Simulation summary

Within r2SCAN meta-GGA, MoC in I41md is found to have a bulk modulus of 367 GPa.
Within the Boltzmann equation for a metal (on r²SCAN's electron-phonon coupling, with PBEsol's spin-orbit correction), PtAlGe in F-43m (spin-orbit: if heavy) is found to have a phonon-limited resistivity at 300 K in r2SCAN, with any correction for spin-orbit coupling of 13.91 μΩ cm, a phonon-limited resistivity at 300 K along the best direction in r2SCAN, with any correction for spin-orbit coupling of 13.91 μΩ cm, a ratio of the highest to the lowest resistivity by direction in r2SCAN, with any correction for spin-orbit coupling of 1.00, a mean free path of electrons at 300 K in r2SCAN, with any correction for spin-orbit coupling of 9.1 nm, a Drude lifetime of the electrons at 300 K in r2SCAN, with any correction for spin-orbit coupling of 8.8 fs and a resistivity at 300 K of a square wire 8 nm wide in r2SCAN, with any correction for spin-orbit coupling of 24.9 μΩ cm.
rhombohedral dibarium nitride in R-3m (spin-orbit: if heavy) was studied in r2SCAN meta-GGA, where its phonon-limited resistivity at 300 K along the best direction equals 44.56 μΩ cm, its ratio of the highest to the lowest resistivity by direction equals 20.02, its phonon-limited resistivity at 77 K by Ziman's formula in r2SCAN, with any correction for spin-orbit coupling equals 10.26 μΩ cm, its rise of the phonon-limited resistivity with temperature at 300 K in r2SCAN, with any correction for spin-orbit coupling equals 0.369 % per K, its Drude lifetime of the electrons at 300 K in r2SCAN, with any correction for spin-orbit coupling equals 16.6 fs and its plasma energy in r2SCAN, with any correction for spin-orbit coupling equals 2.13 eV.
Within r²SCAN+rVV10, trigonal CuGaSiP2S(11-20) surface in P31 (remark: may be polar) is found to have a surface energy of 1.2 J/m².